Calculated properties

Within HISS+SOC, a (1 0 0)-oriented surface of TaRh2Zn in I4/mmm, tetragonal (10.2 Å film) is found to have a vacuum work function of 4.53 eV.
Within PBEsol, a (0 0 1)-oriented surface of ScPtIn2 in Cmcm, orthorhombic (11.4 Å film) is found to have a DOS within ~0.2 eV of E_F of 0.587 states/eV per atom.
Within HSE06, a neutral Na monovacancy (site 1 of 2) in NaMoO2 in P-1, triclinic (32-atom cell) is found to have a theoretical widest band gap in the vicinity of the Fermi level of 1.430 eV and a theoretical energy gap between occupied and unoccupied states of 0.000 eV.
Within r²SCAN, Cd4HgS2Te3 in Cm, monoclinic is found to have a CBM effective mass of 0.08 m_e.